Simulation summary

cubic Y2O3, (V_O + N_O) complex, most stable configuration of each charge state | r2SCAN (remark: its two charges lie on unlike sites or axes; not checked against measurements) | transition level ε(1+/0) measured from the VBM: 2.76 eV | pressure coefficient of ε(+1/0) − E_V: -3 meV/GPa | d[E_C − ε(+1/0)]/dP: 31 meV/GPa